crystal	space group	theory	permittivity at 633 nm (ε1)	permittivity at 633 nm (ε2)
orthorhombic Nb₃WMn₄	Pmmm, no. 47	r2SCAN meta-GGA	15	48